Computed values

crystal & symmetry & case & functional & calculated smallest direct gap [eV] \\
\hline
ordered Ga$_{0.2}$Al$_{0.8}$P$_{0.4}$As$_{0.6}$ & R3m, No. 160 & +3.6% shear strain between [11-20] and [0001] & TPSS & 1.695 \\
ordered Ca$_{0.5}$Sr$_{0.5}$PTe$_{1.5}$Se$_{1.5}$ & P1, No. 1 & - & M06-SX & 2.995 \\